[r2SCAN] PbCs₂SbH [P2₁/m, No. 11], Sn replacing Sb, 1 out of 8: net μ_spin per cell = 1 μB, maximum local spin moment = 0.373 μB
[r2SCAN] AlNb₂Ta(110) surface [P4/mmm, No. 123], 4.8 Å thick film: specific surface energy = 2.21 J/m2